- Sb diffusion along the Σ5 (310)[001] symmetric tilt grain boundary in fcc Cu: RPBE (remark: the same calculation in r2SCAN missed its lab check; may depend on the cell's width) vacancy-mediated migration barrier of substitutional Sb on Cu sites along [1-30], as an Sb–vacancy pair 1.12 eV